First-principles data

EuKO$_{2}$ (R-3m) was studied in DFT-r2SCAN (remark: the magnetic order is undecided), where its magnetic moment equals 1.50 μB per atom.

Cl$_{3}$CrRb (P3$_{1}$21) was studied in r2SCAN+U, where its magnetic moment equals 0.80 μB per atom.

AlPV$_{6}$ (F4$_{1}$32) was studied in DFT-PBE, where its magnetic moment equals 0.00 μB per atom.

Ba$_{4}$Cl$_{2}$S$_{3}$ (C2/m) was studied in DFT-r2SCAN, where its magnetic moment equals 0.00 μB per atom.

Within DFT-r2SCAN, NbO$_{6}$RbSrTi (Cm) is found to have a magnetic moment of 0.00 μB per atom.

Within DFT-r2SCAN, As$_{3}$CaFe$_{5}$ (P2$_{1}$/m) is found to have a magnetic moment of 0.98 μB per atom.

Within r2SCAN+rVV10, AgSe$_{2}$Sm (R-3m) (remark: 4f moments left out) is found to have a magnetic moment of 0.00 μB per atom.

Li$_{5}$Lu$_{5}$Mg$_{2}$O$_{12}$ (P4$_{2}$/nmc) was studied in r2SCANh, where its magnetic moment equals 0.00 μB per atom.

Within r2SCAN+U, CrLiO$_{2}$ (C2/m) is found to have a magnetic moment of 0.00 μB per atom.

Within DFT-r2SCAN, Lu2Ti2O5Se2 (P3m1) is found to have a magnetic moment of 0.00 μB per atom.

Within DFT-r2SCAN, Ba$_{3}$O$_{9}$SrTa$_{2}$ (P321) is found to have a magnetic moment of 0.00 μB per atom.

Within DFT-r2SCAN, CoMgSi (Imma) is found to have a magnetic moment of 0.28 μB per atom.

Within DFT-PBE, SrRuSi3 (I4mm) is found to have a magnetic moment of 0.00 μB per atom.

AlBeK$_{3}$S$_{4}$ (C2) was studied in DFT-PBE, where its magnetic moment equals 0.00 μB per atom.

Within DFT-PBEsol, SrCuP (P63/mmc) is found to have a magnetic moment of 0.00 μB per atom.

Cl$_{4}$Cs$_{2}$GeI$_{2}$ (I4/mmm) was studied in r2SCAN+rVV10, where its magnetic moment equals 0.00 μB per atom.

Within DFT-r2SCAN, Ge$_{6}$Pt$_{7}$Y$_{4}$ (Im-3m) is found to have a magnetic moment of 0.00 μB per atom.

Within DFT-r2SCAN, Gd2Pd2Pt5 (C2) is found to have a magnetic moment of 1.57 μB per atom.

LiMnFeO4 (Imma) was studied in r2SCAN+U, where its magnetic moment equals 0.29 μB per atom.

FeO$_{6}$SbV (P4$_{2}$nm) was studied in r2SCAN+U, where its magnetic moment equals 0.00 μB per atom.

Ba$_{11}$Gd$_{4}$O$_{17}$ (R-3m) was studied in DFT-r2SCAN, where its magnetic moment equals 0.00 μB per atom.

Within DFT-r2SCAN, Cl$_{6}$LiSc$_{2}$ (P4$_{2}$/mnm) (remark: the magnetic order is undecided) is found to have a magnetic moment of 0.11 μB per atom.

Within DFT-r2SCAN, BBeTa (P6$_{3}$/mmc) is found to have a magnetic moment of 0.00 μB per atom.

Cl$_{6}$Cs$_{2}$LuNa (P-3m1) was studied in r2SCAN+rVV10, where its magnetic moment equals 0.00 μB per atom.

Within DFT-PBE, AlBe$_{2}$Ti$_{2}$ (P4/mbm) is found to have a magnetic moment of 0.00 μB per atom.

Within DFT-r2SCAN, Fe$_{3}$Ni$_{6}$O$_{16}$Si$_{3}$ (Pmm2) (remark: the magnetic order is undecided) is found to have a magnetic moment of 0.21 μB per atom.

Within r2SCAN+rVV10, Cl$_{2}$Co$_{4}$Cs$_{3}$Se$_{4}$ (I4/mmm) (remark: the magnetic order is undecided) is found to have a magnetic moment of 0.00 μB per atom.

Within r2SCAN+rVV10, Fe$_{2}$I$_{4}$O (C2/m) is found to have a magnetic moment of 0.00 μB per atom.

stishovite (O$_{2}$Si) (P4$_{2}$/mnm) was studied in r2SCAN0, where its magnetic moment equals 0.00 μB per atom.

As$_{2}$BaNiV (P4/nmm) was studied in DFT-r2SCAN, where its magnetic moment equals 0.00 μB per atom.

Within r2SCAN+rVV10, BeCsO$_{4}$V (P6$_{3}$) is found to have a magnetic moment of 0.00 μB per atom.

EuPb$_{3}$ (Pm-3m) was studied in DFT-r2SCAN, where its magnetic moment equals 0.00 μB per atom.